rev-vdW-DF2//r2SCAN+rVV10 gives the reaction Sn-O-H* + ZrCl4 → Sn-O-ZrCl3* + HCl (next cycle's ligand exchange; following O-H* + SnCl4 → O-SnCl3* + HCl and then O-SnCl3* + H2O → O-SnCl2(OH)* + HCl and then O-SnCl2(OH)* + H2O → O-SnCl(OH)2* + HCl and then O-SnCl(OH)2* + H2O → O-Sn(OH)3* + HCl; the grafted Sn is bonded to one O and one OH of the surface) on hydroxylated α-cristobalite SiO2(101) (single silanols, 4.9 OH/nm²) (in-plane supercell area of 1.63 nm²) (remark: r2SCAN+rVV10 missed its lab check on barriers; a lower path may exist; the starting surface has a lower form) an activation barrier (from the adsorbed state) of 0.97 eV, a transition-state energy (relative to the separated reactants) of -0.62 eV, a reverse barrier (from the adsorbed products) of 0.00 eV and an overall barrier (largest rise from any state to a later one, desorption included) of 1.34 eV. r2SCAN+rVV10 gives the reaction C(CH3)3* → H* + CH2C(CH3)2(g) (β-hydride elimination; the group's β H atom goes to a surface Sb atom that is bonded to its site) at two bonded surface atoms (Al-C(CH3)3 and bare Sb) on otherwise clean AlSb(110) (1.61 nm² cell) (remark: not checked against measurements; a lower path may exist) an activation barrier of 1.79 eV and a reverse barrier (from the adsorbed products) of 0.49 eV. rev-vdW-DF2//r2SCAN+rVV10 gives the reaction Si-H* + Cu(acac)2 → Si-Cu(acac)* + Hacac (ligand exchange on a hydrogen-ended surface) on Si(100) (2×1) surface with two H per dimer, one on each dimer atom (A = 1.18 nm² per surface cell) (remark: not checked against measurements; crowded by its periodic images) an activation barrier (from the adsorbed state) of 1.09 eV, a transition-state energy (relative to the separated reactants) of 0.42 eV, a reverse barrier (from the adsorbed products) of 0.90 eV and an overall barrier (largest rise from any state to a later one, desorption included) of 1.09 eV. rev-vdW-DF2//r2SCAN+rVV10 gives the reaction C(CH3)3* → H* + CH2C(CH3)2(g) (β-hydride elimination; the group's β H atom goes to a surface As atom that is bonded to its site) at two bonded surface atoms (Ga-C(CH3)3 and bare As) on otherwise clean A-face GaAs(111) in the 2×2 reconstruction (A = 1.66 nm² per surface cell) (remark: not checked against measurements) an activation barrier of 2.10 eV and a reverse barrier (from the adsorbed products) of 0.39 eV.